NbSnPtS6 (space group P3m1)
functional: r2SCAN+rVV10
enthalpy of formation: -0.76 eV/atom

Li₂SiZn (space group F4̄3m)
functional: DFT (PBEsol)
enthalpy of formation: -0.29 eV/atom

C₄H₈N₂Se₄ (space group C2/m)
functional: DFT (r2SCAN)
remark: doubtful: it includes the strain energy of another functional's geometry
enthalpy of formation: 0.06 eV/atom

CdInLi₂ (space group F4̄3m)
functional: DFT-LDA
enthalpy of formation: -0.37 eV/atom

IrMo (space group Pmma)
functional: DFT (r2SCAN)
enthalpy of formation: -0.33 eV/atom

AlNbPt (space group P6̄2m)
functional: PET-OMAD-S (machine-learned potential)
enthalpy of formation: -0.65 eV/atom

Sn3WN6 (space group Cmc21)
functional: DFT (PBEsol)
enthalpy of formation: 0.09 eV/atom

Hg4Zn3Te7 (space group R3m), R3m order with 29% unlike pairs
functional: DFT (r2SCAN)
enthalpy of formation: -0.33 eV/atom